At the HSE06 level, Ga₈As₅N₃ [I4/mmm, No. 139] (remark: doubtful: it includes the strain energy of another functional's geometry) shows a ΔE_f of 0.40 eV atom⁻¹.
At the SCAN level, Ir₂Sn [Pnma, No. 62] (remark: doubtful: it includes the strain energy of another functional's geometry) shows a ΔE_f of 0.11 eV atom⁻¹.
At the PBEsol level, Al₅As₃Se₃ [Pmm2, No. 25] shows a ΔE_f of -0.59 eV atom⁻¹.
According to PBEsol, W2Co3Ni3 [R32] has a ΔE_f of -0.05 eV atom⁻¹.
At the r2SCAN level, Mg₂Zn₃Se₄Te [R3m, No. 160] shows a ΔE_f of -0.97 eV atom⁻¹.
According to rev-vdW-DF2, HgSnBi₂ [R-3m, No. 166] has a ΔE_f of 0.11 eV atom⁻¹.
At the r2SCAN+SOC level, Ta₃V₃Nb [R-3, No. 148] (remark: doubtful: it includes the strain energy of another functional's geometry) shows a ΔE_f of 0.03 eV atom⁻¹.
According to PBEsol, Ta₃V₅Mo₄Os₄ [P-43m, No. 215] has a ΔE_f of -0.30 eV atom⁻¹.